Computed values

[DFT-r2SCAN] SmCoSi [P4/nmm, No. 129] (remark: 4f moments left out): largest site-resolved magnetic moment = 0.90 μ_B, μ0M = 0.00 T, abs(P(EF)) = 0.00 %, energy by which FM order is favored over the best competing order = -13 meV per magnetic atom